crystal, symmetry, method, atomic volume [Å^3/atom]
Ti2MoAl8Ni, P3m1, EAM (force field), 16.5
RuSnPb, Ima2, r²SCAN+rVV10, 20.4
Hf4Ta3C7, C2/m, DFT (PBEsol), 11.6
Ti3Fe4Ga, P4/mmm, DFT (PBEsol), 12.2
Y6As2P3Bi, C2, DFT (r2SCAN), 24.9
CoNiAg14, Cmmm, EAM (force field), 16.4
IrNi2Ge2Si, P4mm, vdW-DF-cx, 13.8
Zn3SnSe4, I-42m, DFT (r2SCAN), 25.9